Simulation summary

r2SCAN run on Sc3GaO6 [Cmc21] finished: hole mass along the a-axis = 0.65 m_e, m*h,b = 3.7 m_e, mh* along c = 4.4 m_e
r2SCAN run on Sr₂PO₃N [No. 62] finished: m*h,b = 0.74 m_e, mh* along c = 1.6 m_e, hole mass along the a-axis = 41 m_e
r²SCAN+rVV10 run on NbSeO5 [P1] finished: hole mass mh at 14 degrees from [111] = 1.6 m_e, hole effective mass mh* at 17° from the (001) normal = 5.5 m_e, hole mass mh at 2 degrees from [1−10] = 13 m_e
r2SCAN run on PrO₂H₂Cl [No. 11] finished: m*h,b = 1.1 m_e, hole effective mass mh* at 12° from the (001) normal = 1.9 m_e, effective hole mass along a direction 12° from the a axis = 2.7 m_e
r²SCAN+rVV10 run on C₁₈H₂₂Cl₄N₁₀O₃Re₂ [No. 12] finished: mh* along c = 17 m_e, m*h,b = 43 m_e
r²SCAN+rVV10 run on K3PmHo2Se6 [C2/m] finished: hole mass along the a-axis = 0.51 m_e, m*h,b = 0.51 m_e, hole effective mass perpendicular to the ab plane = 2.9 m_e
r2SCAN run on TmKSiS₄ [No. 4] finished: m*h,b = 1.1 m_e, hole mass mh at 10 degrees from [10−1] = 2.5 m_e, hole mass mh at 8 degrees from [101] = 8.4 m_e
r²SCAN+rVV10 run on CuRbBr₆ [No. 2] finished: hole mass mh at 11 degrees from [1−1−1] = 0.58 m_e, hole mass mh at 16 degrees from [11−1] = 2.6 m_e, hole mass mh at 20 degrees from [111] = 18 m_e
r2SCAN run on RhLa₂CaO₆ [No. 14] finished: m*h,b = 1.7 m_e, hole mass mh at 23 degrees from [101] = 2.2 m_e, hole mass mh at 12 degrees from [10−1] = 6.1 m_e
r2SCAN run on PdAc₄O₇ [No. 12] finished: m*h,b = 1.3 m_e, mh* along c = 3.3 m_e
r²SCAN+rVV10 run on HfK₄Se₄ [No. 137] finished: in-plane (ab) hole effective mass = 2.6 m_e, mh* along c = 5.7 m_e
r2SCAN run on PuMnNa₂S₄ [No. 10] finished: m*h,b = 0.94 m_e, hole mass mh at 6 degrees from [101] = 1.1 m_e, hole mass mh at 3 degrees from [10−1] = 5.3 m_e